Computed values

bulk BAs (F-43m) in which Si substitutes for 6.25% of the B (N_Si = 2.3×10²¹ cm⁻³), neutral dopants on a regular lattice, r2SCAN cell of the dopant-free crystal, SOC off; LAK on r2SCAN geometries (remark: not checked against measurements); Fermi level relative to the conduction band minimum of the undoped host at the same electron concentration with a jellium background: 0.437 eV
heavily Sb-doped Si3Ge (P-4m2) with 0.521% substitution on the Si sublattice (1.9×10²⁰ cm⁻³), ordered-alloy crystal, periodically repeated neutral dopant, C2v site next to 2 Si and 2 Ge, fixed undoped r2SCAN cell, no spin–orbit coupling; r2SCAN (remark: not checked against measurements; another form is close in energy, and other methods may prefer it; the sampled k-points may miss some valleys); height of the Fermi level above the conduction band bottom: 0.225 eV
anatase TiO2 (I41/amd) with F/(F+O) = 0.781% (4.6×10²⁰ cm⁻³), neutral dopants on a regular lattice, r2SCAN cell of the dopant-free crystal, SOC off; r2SCAN (remark: not checked against measurements); Fermi level relative to the conduction band minimum of the undoped host at the same electron concentration with a jellium background: 0.212 eV
GaAs (F-43m) with Hf replacing 1.56% of the Ga atoms (3.4×10²⁰ cm⁻³), neutral dopants on a regular lattice, r2SCAN cell of the dopant-free crystal, SOC off; r2SCAN (remark: not checked against measurements; dopant states pin the Fermi level, so the carrier count is an estimate); rigid-band EF − E_CBM of the pure host at equal electron concentration: 0.330 eV; rigid-band density of states at the Fermi level of the undoped host at the same electron concentration: 1e+20 per eV per cm³